PW91 predicts that PbSiC2 (P3m1) has a mean atomic volume of 14.7 Å³/atom.

PBE+U gives VGaO$_{2}$F$_{2}$ (C2/c) a net magnetization of 0.33 μ_B/atom.

PW91 gives wurtzite InN (P63mc) (-0.75% biaxial strain in the (11-20) plane) a strain energy per atom of 1.198 meV per atom and an average in-plane stress (tensile positive) of -1.544 GPa.

optB88-vdW gives Fe$_{2}$CoPtNi$_{4}$ (Pmm2) a net magnetization of 1.27 μ_B/atom.

DFT-PBE gives La$_{2}$PbHfO$_{6}$ (R-3) (pressurized to 3 GPa) a calculated bandgap of 2.33 eV.

DFT-PBEsol gives high quartz (SiO$_{2}$) ((10-10) biaxial strain, ε = +2.4%) a strain energy per atom of 9.865 meV per atom and an average in-plane stress (tensile positive) of 4.914 GPa.

HSE06@PBE predicts that Ag2TaNbO6 (R3) (+1% biaxial strain in the (0001) plane) has a calculated lowest direct band-gap energy E$_{dir}$ of 3.850 eV.

DFT (LDA) gives BaPd2CSe (P4mm) (+1% biaxial strain in the (100) plane) an average DOS within approximately ±0.2 eV of the Fermi level of 0.357 states/eV per atom.

DFT-r2SCAN predicts that GaBN$_{2}$ (P3m1) has a mean atomic volume of 8.6 Å³/atom.

PET-MAD-S 1.6+D3(BJ) (machine-learned potential) gives Ga$_{4}$AlAsPSb$_{3}$ (P1) an energy per atom referenced to the P1-ordered phase with 80% unlike pairs of 4.153 meV per atom.

DFT-r2SCAN predicts that Sc$_{5}$InN$_{6}$ (P2/m) (+1% [010] uniaxial strain) has an electron band mass of 0.33 mₑ.

DFT-PBE predicts that Ni4SiGe3 (Pm) (+2% biaxial strain in the (010) plane) (remark: doubtful) has a strain energy per atom of 4.469 meV per atom.